Computed values

crystal; space group; case; method; calculated electronic band gap [eV]
tantalum tungsten titanium carbide Ta₃WTi₂C₆; P3̄m1; -; sX-LDA; 0.00
zinc indium tin nitride ZnIn₂SnN₄; Pm; on the lattice of ZnGa2SnN4; HSE06; 1.05